First-principles data

In2AlGaS4 in C2 was studied in GGA-PBEsol, where its electron effective mass m* equals 0.24 m_e.
BaGaAlTe4 in P4/nbm was studied in LDA, where its electron effective mass m* equals 0.28 m_e.
Within r²SCAN, the rubidium magnesium bismuth arsenide Rb₄Mg₄BiAs₃ in #107 is found to have an electron effective mass m* of 0.14 m_e.
Within r²SCAN+rVV10+SOC, the lead cadmium sulfide Pb₅CdS₆ in #164 (remark: doubtful) is found to have an electron effective mass m* of 0.28 m_e.